Simulation summary

With r2SCAN, we obtain for Fe8 Pt1 in #139 (spins ferromagnetic) a lattice parameter a of 8.721 Å, a unit-cell edge length c of 2.895 Å, a crystal density of 9.681 g/cc and an avg. NN distance r$_{NN}$ of 2.464 Å.
Calculations on Au1 Na1 Se1 in #63 with r2SCAN yield an average volume per atom of 25.1 Å³ per atom.
Calculations on ordered ZnS$_{0.5}$Se$_{0.5}$ in #8 (+1% uniaxial strain along [100], other dimensions held) with MS2 yield a m$_h$* (harmonic average over directions) of 0.409 m_0.
With PBEsol, we obtain for In2 La4 O1 in #139 a minimum optical phonon frequency ω$_{min}$ at the Γ point (imaginary modes negative) of 52.83 1/cm.